Simulation summary

formula  system  method  remark  share of the conduction band minimum on layer 1 from the bottom [%]  share of the conduction band minimum on layer 2 from the bottom [%]  share of the conduction band minimum on layer 3 from the bottom [%]  share of the conduction band minimum on layer 4 from the bottom [%]
4-layer WS2 homostructure with AbA CaC AcA CbC interlayer registry  sites lettered from the bottom, anions in capitals  r2SCAN+rVV10  not checked against measurements  10  40  40  10
a 4-layer stack of GaS in AbbA BccB CaaC AbbA stacking  sites lettered from the bottom, anions in capitals  r2SCAN+rVV10  not checked against measurements  14  39  35  12
a 4-layer stack of MoSe2 in AbA CaC AcA CaC stacking  sites lettered from the bottom, anions in capitals  HSE06 on r2SCAN+rVV10 geometries  not checked against measurements  8  34  41  17
a 4-layer stack of MoS2 in AbA BcB AbA BcB stacking  sites lettered from the bottom, anions in capitals  r2SCAN+rVV10  not checked against measurements  0.00  0.00  100  0.00
4-layer stack of H-MoTe2 in AbA BcB CaC BcB stacking  sites lettered from the bottom, anions in capitals  rev-vdW-DF2 with spin-orbit coupling  not checked against measurements  28  39  23  10
AbA-BcB-CbC-AcA-stacked 4-layer WSe2  sites lettered from the bottom, anions in capitals  rev-vdW-DF2 with spin-orbit coupling  not checked against measurements  20  30  30  20